Calculated properties

Calculations on tetragonal CsZn4As3 (P4/mmm) with DFT (r2SCAN) yield a formation energy from the elements of -0.40 eV/atom.
With DFT-PBE, we obtain for anti-PbO-type CoSe a density ρ of 5.98 g/cm^3, an energy relative to the most stable decomposition products of 6 meV/atom, a cohesion energy of 4.08 eV/atom and a DOS(E_F) of 1.37 per eV per atom. When CoSe (P63/mmc) is measured, the cohesive energy is 721 kJ/mol, or 3.74 eV per atom (heats of formation). When CoSe (freboldite, P63/mmc) is measured, the density is 7.7 g/cm³ (calculated from X-ray cell).